According to r2SCAN+D3(BJ), NbPtSSe3 (P3m1) has a bulk modulus of 43 GPa.
At the PBEsol level, Sc₄SiGe₃ (Cm) shows a bulk modulus of 101 GPa.
According to PBEsol, RuPt₃Al₄ (P4/mmm) has a bulk modulus of 210 GPa.
According to MACE-MPA-0 (machine-learned potential), RhAgRu₆ (P2/m) has a bulk modulus of 263 GPa.
At the PBEsol level, ScInO3 (R-3) shows a bulk modulus of 139 GPa.
According to r2SCAN, La4In5O13 (Pbam) has a bulk modulus of 145 GPa.
At the MACE-MPA-0 (machine-learned potential) level, CaCuFeP₂ (I4̄m2) (remark: not the ground state) shows a bulk modulus of 76 GPa.
According to r2SCAN, Pb3SnS4 (Pm-3m) has a bulk modulus of 58 GPa.
At the HSE06 level, RbGaAsH (P63mc) shows a bulk modulus of 35 GPa.
At the MACE-MPA-0 (machine-learned potential) level, Sr₄Ni₃AuIn₄ (Pm) shows a bulk modulus of 43 GPa.
At the PET-OMat-S (machine-learned potential) level, AgCo₄MnSe₈ (F4̄3m) shows a bulk modulus of 75 GPa.
According to PET-OMat-S (machine-learned potential), AuCuNiSn (Ama2) has a bulk modulus of 122 GPa.